Task: estimate the r2SCAN result for V5S4 [I4/m].
Answer: density of states within about 0.2 eV of the Fermi energy 0.595 states/eV per atom

Q: What does PBEsol give for CaLaIr [P3m1] (on the lattice of SrLaIr)?
A: The density of states within about 0.2 eV of the Fermi energy is 0.504 states/eV per atom, the mean carrier speed at the Fermi energy is 3.070 10⁵ m/s, the direction-averaged ω_p is 2.083 eV, the ω_p (basal plane) is 2.056 eV, the Drude plasma energy ħω_p along the c axis is 2.137 eV and the orientation-averaged ρλ product is 40.96 10⁻¹⁶ Ω m².

Task: estimate the AM05 result for MoCrB2 [Amm2].
Answer: density of states within about 0.2 eV of the Fermi energy 0.598 states/eV per atom and mean carrier speed at the Fermi energy 4.009 10⁵ m/s

Task: estimate the LDA result for Sc3NiCu2 [Cmmm] (P = 6 GPa).
Answer: density of states within about 0.2 eV of the Fermi energy 0.691 states/eV per atom

Task: estimate the LDA result for Zr2PdNiCu2In2 [P-4m2].
Answer: density of states within about 0.2 eV of the Fermi energy 0.429 states/eV per atom

Q: What does PBEsol give for Ni6Ge2Si [P-62m] ((0001) plane strained biaxially by +1%)?
A: The density of states within about 0.2 eV of the Fermi energy is 0.354 states/eV per atom, the ΔE vs. the undeformed cell is 0.474 meV/atom and the mean in-plane normal stress in the tension-positive convention is 0.387 GPa.

Q: What does AM05 give for VMoN2 [Pnnm]?
A: The density of states within about 0.2 eV of the Fermi energy is 0.477 states/eV per atom.

Task: estimate the PBEsol result for Ir2Ni [P-3m1] (-1% [11-20] uniaxial strain).
Answer: density of states within about 0.2 eV of the Fermi energy 1.295 states/eV per atom, mean carrier speed at the Fermi energy 3.902 10⁵ m/s, spin polarization near E_F -4.79 %, largest atomic spin magnetic moment 0.086 μB, ΔE vs. the undeformed cell 2.133 meV/atom and σ_uniaxial (tensile > 0) -5.389 GPa